Cs₂RbInF₆ [Fm3̄m]; r2SCAN+rVV10; calculated smallest direct gap 6.561 eV